First-principles data

r²SCAN predicts that Li2TaBiO6 (R3) has an orientationally averaged effective hole mass (harmonic average) of 2.148 m_e and an optical transition energy (median) of 6.285 eV.
TASK predicts that KCdPS4 (I-4) (remark: doubtful) has an orientationally averaged effective hole mass (harmonic average) of 3.646 m_e.
r²SCAN gives YLuSc₂O₆ (P3̄m1, trigonal) (remark: doubtful) an orientationally averaged effective hole mass (harmonic average) of 0.982 m_e.
r²SCAN gives Ca₃SnF₂ (Cmcm, orthorhombic) (remark: doubtful) an orientationally averaged effective hole mass (harmonic average) of 0.556 m_e.
r²SCAN predicts that InSeO₃F (P1̄, triclinic) has an orientationally averaged effective hole mass (harmonic average) of 2.490 m_e and an optical transition energy (median) of 9.207 eV.
PBEsol predicts that KYZnCl₆ (P312, trigonal) (remark: doubtful) has an orientationally averaged effective hole mass (harmonic average) of 2.735 m_e.
LDA gives C₆H₄BBrO₂ (C2/c, monoclinic) ((001) plane strained biaxially by -1.5%) (remark: doubtful) an orientationally averaged effective hole mass (harmonic average) of 2.992 m_e.
r²SCAN predicts that PbAg₂C₂O₆ (P3̄, trigonal) has an orientationally averaged effective hole mass (harmonic average) of 3.335 m_e.
LDA gives KInBr₃ (R3, rhombohedral) (with the lattice vectors of KInCl₃) an orientationally averaged effective hole mass (harmonic average) of 0.793 m_e.
r²SCAN predicts that double perovskite strontium aluminum niobate (+2.4% axial strain in the [111] direction) (remark: doubtful: the result may have an error that comes from the set-up or the analysis) has an orientationally averaged effective hole mass (harmonic average) of 1.204 m_e.
rVV10 gives C16H22S8 (P-1) (remark: doubtful) an orientationally averaged effective hole mass (harmonic average) of 3.806 m_e.
r²SCAN+D3(BJ) predicts that CH7F5N6O2S (P-1) (at 3 GPa) (remark: doubtful) has an orientationally averaged effective hole mass (harmonic average) of 8.563 m_e.
r²SCAN+D3(BJ) predicts that C₉H₉ClN₂O₂ (P1̄, triclinic) has an orientationally averaged effective hole mass (harmonic average) of 2.786 m_e.
r²SCAN gives Cd₅HgS₃Se₃ (P3m1, trigonal) an orientationally averaged effective hole mass (harmonic average) of 0.268 m_e.
r²SCAN gives wurtz-stannite AgCd₂GaS₄ ((001) plane strained biaxially by -3%) an orientationally averaged effective hole mass (harmonic average) of 0.505 m_e, an E_strain of 13.89 meV/atom and a direction-averaged in-plane stress σ_ip (positive for tension) of -3.026 GPa.
PBEsol gives K₄InBrCl₄ (Cm, monoclinic) ((001)-plane biaxial strain: +2.4%, cell clamped out of plane) an orientationally averaged effective hole mass (harmonic average) of 0.997 m_e, an E_strain of 3.652 meV/atom and a direction-averaged in-plane stress σ_ip (positive for tension) of 0.955 GPa.
vdW-DF-C09 gives Pb₂CdO₃ (I4/mmm, tetragonal) an orientationally averaged effective hole mass (harmonic average) of 0.468 m_e, a stiffness matrix element C11 of 146.1 GPa, a stiffness matrix element C12 of 73.82 GPa, a stiffness matrix element C13 of 42.91 GPa and a stiffness matrix element C33 of 64.78 GPa.
PBEsol predicts that SrTa2O6 (C2/m) (+1% biaxial strain in the (100) plane) has an orientationally averaged effective hole mass (harmonic average) of 1.190 m_e, an E_strain of 1.555 meV/atom and a direction-averaged in-plane stress σ_ip (positive for tension) of 1.922 GPa.
TASK predicts that GaB2P3 (Imm2) has an orientationally averaged effective hole mass (harmonic average) of 0.255 m_e.
PBEsol gives InGaAl₅P₇ (R3m, rhombohedral) ((0001)-plane biaxial strain: +2%, cell clamped out of plane) an orientationally averaged effective hole mass (harmonic average) of 0.375 m_e, an E_strain of 10.25 meV/atom and a direction-averaged in-plane stress σ_ip (positive for tension) of 3.735 GPa.
PBEsol predicts that LaTaN2O (Fmmm) (-1.5% biaxial strain in the (001) plane) has an orientationally averaged effective hole mass (harmonic average) of 0.294 m_e, an E_strain of 8.322 meV/atom and a direction-averaged in-plane stress σ_ip (positive for tension) of -6.845 GPa.
r²SCAN+D4+SOC gives C₂N₂O₆S₂ (C2/c, monoclinic) (under an applied pressure of 6 GPa) (remark: doubtful) an orientationally averaged effective hole mass (harmonic average) of 4.580 m_e.
TPSS gives SrBi₂TiO₆ (R3, rhombohedral) (under an applied pressure of 3 GPa) an orientationally averaged effective hole mass (harmonic average) of 2.671 m_e.
HSE06 predicts that cubic perovskite potassium metatantalate (remark: doubtful) has an orientationally averaged effective hole mass (harmonic average) of 1.393 m_e.
TASK predicts that C2H2Cl4 (P21/c) (remark: doubtful) has an orientationally averaged effective hole mass (harmonic average) of 3.131 m_e.
PBEsol predicts that Mg₃CdZn₃O₇ (R3m, rhombohedral) ((0001) plane strained biaxially by +2.4%) has an orientationally averaged effective hole mass (harmonic average) of 0.597 m_e, an E_strain of 9.509 meV/atom and a direction-averaged in-plane stress σ_ip (positive for tension) of 5.130 GPa.
PBEsol gives MnGeO₄ (C2/m, monoclinic) an orientationally averaged effective hole mass (harmonic average) of 2.254 m_e and a largest atomic spin magnetic moment of 3.072 Bohr magnetons.
rVV10 gives p-chloranil (C₆Cl₄O₂) (under an applied pressure of 4.5 GPa) an orientationally averaged effective hole mass (harmonic average) of 1.463 m_e.
r²SCAN predicts that Ag₃NbSe₃Te (R3m, rhombohedral) has an orientationally averaged effective hole mass (harmonic average) of 0.592 m_e and an optical transition energy (median) of 4.349 eV.
BEEF-vdW gives Sr₂TaNO₃ (Immm, orthorhombic) (under an applied pressure of 4 GPa) an orientationally averaged effective hole mass (harmonic average) of 0.362 m_e.
rVV10 gives C5H11NO2 (P21/c) (at 2 GPa) (remark: doubtful) an orientationally averaged effective hole mass (harmonic average) of 3.523 m_e.
GFN1-xTB (tight binding) gives B₆NAs₅ (Pmm2, orthorhombic) an orientationally averaged effective hole mass (harmonic average) of 0.231 m_e.